Computed values

## Sn3HfS8, 2D slab, biaxial in-plane strain ε = -1%
r²SCAN results
ionization potential: 7.00 eV

## PbO, sheet, +1% uniaxial strain along a shortest lattice vector
PBEsol results
ionization potential: 4.85 eV

## indium(I) iodide, 2D slab, uniaxial strain of +0.5% in the sheet plane, transverse to the shortest primitive vector
HSE06 results
ionization potential: 5.27 eV

## magnesium oxide, 2D slab
RPBE results
ionization potential: 4.76 eV

## WMoSe4, sheet, +1% biaxial strain in its plane
LDA results
ionization potential: 5.38 eV

## BiSbSe3, 2D slab
PBE+D3 results
ionization potential: 5.65 eV

## ZrS2, sheet
PBE results
ionization potential: 6.86 eV

## molybdenum disulfide, 2D slab, biaxial in-plane strain ε = -1.6%
PBE results
ionization potential: 5.82 eV

## PbP, sheet
r2SCAN+D3(BJ) results
ionization potential: 5.55 eV

## P2Te2S, sheet
HSE06 results
ionization potential: 4.76 eV

## AlB3N2P2, 2D slab, biaxial in-plane strain ε = -1.5%
PBE results
remark: doubtful
ionization potential: 5.03 eV

## tungsten diselenide, 2D slab
PBEsol results
ionization potential: 5.14 eV

## lead sulfide, 2D slab, lattice fixed to that of PbSe
PBEsol results
ionization potential: 4.84 eV

## Sn3GeSe4, sheet
r2SCAN+rVV10 results
remark: doubtful
ionization potential: 4.77 eV

## gold(I) bromide, 2D slab
PBE results
ionization potential: 5.40 eV

## germanium monosulfide, 2D slab
PBEsol results
ionization potential: 5.14 eV